Calculations on orthorhombic tridymite (SiO2) (space group C2221) (+0.8% uniaxial strain along [100]) with HSE yield a maximum first-shell Si–neighbour separation r_max of 1.610 Å and a ⟨ε⊥⟩ of 0.171 %.